DFT results

Formula	Symmetry	System	Theory	Remark	Result
4H-silicon carbide	-	Vac(Si)–S(C), most favourable atomic arrangement for each defect charge	HSE06	not checked against measurements	ΔV_rel (q = -1, EF = EV) 7.8 Å3; ΔV_rel (q = -1, EF = EC) 7.5 Å3; sensitivity of the defect formation energy to biaxial tensile strain in the (001) plane, charge state -1, electron chemical potential at the VBM -136 meV/%; strain derivative of the defect formation energy for uniaxial stress along [100] (tensile strain positive), charge state -1, EF at the VBM, minimum over defect orientations -69 meV/%; maximum strain derivative of the defect formation energy over orientations, uniaxial tension along [100], charge state -1, Fermi level at the VBM -34 meV/%
monoclinic hafnium oxide	P21/c	Vac(O)–Ba(Hf), most favourable atomic arrangement for each defect charge	r²SCAN	not checked against measurements	ΔV_rel (q = -1, EF = EV) 10.8 Å3; ΔV_rel (q = -1, EF = EC) 9.9 Å3